First-principles data

LAK on r2SCAN geometries run on amorphous InGaZnO4, O atom (bonded to 2 In and 1 Ga at 1.82 to 2.12 Å), defect-free, quenched sample 1 (remark: such values missed their lab check; a learned potential made the glass) finished: ¹⁷O quadrupolar coupling constant C_Q = 3.64 MHz